We ran WC on Li9Bi2Sb (Immm) (remark: doubtful: it includes the strain energy of another functional's geometry) and found that its mixing enthalpy with respect to Fm-3m Li3Sb and Fm-3m Li3Bi is 1.213 meV atom⁻¹.